Calculations on the gas-phase dissociative electron attachment e⁻ + AlMe2(dmae) → AlMe2 + dmae⁻ (dmae: 2-dimethylaminoethoxo) with ωB97M-V//ωB97X-D3(BJ) (remark: not checked against measurements) yield a thermochemical threshold energy at 0 K of 4.22 eV.
With PBE0-D3(BJ)//ωB97X-D3(BJ), we obtain for the gas-phase dissociative ionization e⁻ + WFCl3 → WFCl2⁺ + Cl + 2 e⁻ (remark: not checked against measurements; a ground state's spin is unsure) a thermochemical threshold energy at 0 K of 12.08 eV.
With ωB97M-V//ωB97X-D3(BJ), we obtain for the dissociative attachment of a free electron to ScCl2(NCO) (gas phase, products ScCl(NCO)⁻ and Cl) (remark: not checked against measurements) a thermochemical threshold energy at 0 K of 3.52 eV.
With r2SCAN-D4//ωB97X-D3(BJ), we obtain for the gas-phase dissociative ionization e⁻ + CoEt(CO)3 → Co(CO)3 + C2H5⁺ + 2 e⁻ (remark: not checked against measurements; the double hybrid and the other functionals disagree) a thermochemical threshold energy at 0 K of 10.24 eV.
Calculations on the gas-phase dissociative ionization e⁻ + Hf(NMe2)4 → Hf(NMe2)3⁺ + NMe2 + 2 e⁻ with r2SCAN-D4//ωB97X-D3(BJ) (remark: not checked against measurements) yield a thermochemical threshold energy at 0 K of 9.09 eV.
With CCSD(T)//ωB97X-D3(BJ), we obtain for the Si(OH)2 + O⁻ channel of DEA to gaseous SiO(OH)2 (remark: not checked against measurements) a thermochemical threshold energy at 0 K of 4.32 eV.
With r2SCAN-D4//ωB97X-D3(BJ), we obtain for the TiCl + Br⁻ channel of DEA to gaseous TiClBr (remark: not checked against measurements) a thermochemical threshold energy at 0 K of 1.04 eV.
With r2SCAN-D4//ωB97X-D3(BJ), we obtain for the gas-phase ion-pair formation e⁻ + ZnCl(NEt2) → Zn(NEt2)⁺ + Cl⁻ + e⁻ (remark: not checked against measurements) a thermochemical threshold energy at 0 K of 8.03 eV.